Computed values

compound, symmetry, case, theory, generalised configuration coordinate offset ΔQ between the +1 and 0 charge states [amu^½ Å], largest shift in atomic position between the relaxed +1 and 0 charge states [Å]
orthorhombic hafnia (HfO₂), "Pca2₁, No. 29", "point defect C_O, 3-coordinate O site, mean O–Hf bond length 2.10 Å, spin-only moments 1 μB (charge +1) and 0 μB (charge 0), charge +1 in a higher-lying local minimum", DFT (r2SCAN), 2.98, 0.14